First-principles data

compound	space group	system	functional	result
Heusler LiNi2Ge(331) slab	Fm-3m	no spin	r²SCAN	surface energy σ 1.3 J/m2
Ti5Ge2Sb2	Cmce	-	r²SCAN	mass per unit volume 6.43 g/cm³; E_compound − E_competing phases -3 meV/atom; cohesive energy per atom 4.70 eV per atom; DOS at the Fermi level 0.56 per eV per atom
Sc3ZnGa3	C2/m	-	r²SCAN	bulk modulus B0 87 GPa
orthorhombic perovskite calcium titanate(100) slab	-	-	r2SCAN+rVV10	surface energy σ 1.4 J/m2
niobium indium carbide MAX phase(10-11) slab	-	-	r²SCAN	surface energy σ 2.0 J/m2
PuIn2Bi	P4/mmm	-	r²SCAN	average volume per atom 27 Å³/atom
strontium selenate(010) slab	P21/c	-	r2SCAN+rVV10	surface energy σ 0.5 J/m2
beta-iron(II) molybdate	C2/m	-	r2SCAN+U	lowest optical phonon frequency -42 1/cm
Tb2PtAl4Si2	I4/mmm	-	r²SCAN	formation energy from the elements -0.8 eV per atom
spinel LiTi2O4	Fd-3m	double counting: following, kelvin: 600	r2SCAN+DMFT at 600 K, paramagnetic	Eg (DMFT, paramagnetic) 0.0 eV; DMFT mass enhancement 1.45
lithium antimonate	Pnna	-	r²SCAN	shear elastic modulus 71 GPa; modulus of elasticity 177 GPa
SmAg3Se3	R-3	-	r²SCAN	bulk modulus B0 46 GPa
LuCuAsO	P4/nmm	-	r2SCAN+rVV10	mass per unit volume 8.82 g/cm³; E_compound − E_competing phases 48 meV/atom; cohesive energy per atom 5.51 eV per atom; DOS at the Fermi level 0.38 per eV per atom
CaMnSi2O6(11-1) slab	C2/c	-	r2SCAN+U	surface energy σ 1.0 J/m2
NbBr2Cl2	Immm	-	r2SCAN+rVV10	formation energy from the elements -1.3 eV per atom
TiVC2	R-3m	-	r²SCAN	minimum eigenvalue of the electron-phonon resistivity tensor ρe-ph at 300 K 25.00 μΩ·cm
Cu2HgGeTe2Se2	C2	-	Boltzmann equation in r2SCAN+rVV10	off-diagonal share of the phonon thermal conductivity at 300 K (r2SCAN including dispersion interactions) 4.56 %; mean fractional phonon linewidth ⟨Γ/ω⟩ at T = 300 K from vdW-corrected r²SCAN 3.0 %
HfVIr	Imma	-	r²SCAN	bulk modulus B0 227 GPa
MnFe2	Cmcm	-	r²SCAN	calculated bandgap energy 0.0 eV
Mg3Fe3(PO4)4	P1	-	r²SCAN	average volume per atom 12 Å³/atom
AuPb(11-22) slab	P63/mmc	-	r²SCAN	surface energy σ 0.6 J/m2
NiRhGe4(101) slab	P4/mmm	no spin	r²SCAN	surface energy σ 0.8 J/m2
Ti3Nb3Sn2	R32	-	r²SCAN	fraction of the positive contribution to thermal expansion canceled by modes with negative Grüneisen parameters at 300 K (r2SCAN) 0.00 %; direction-averaged CLTE at 300 K (full QHA with r2SCAN) 8.4 ppm/K; product of the modulus of elasticity E and the squared mean coefficient of linear thermal expansion at 300 K from r²SCAN 6.54 J/(m³ K²)
Ti3SnO8	P2	-	DD-r2SCANH with spin-orbit coupling	DD-r2SCANH minimum direct gap minus fundamental gap 0.16 eV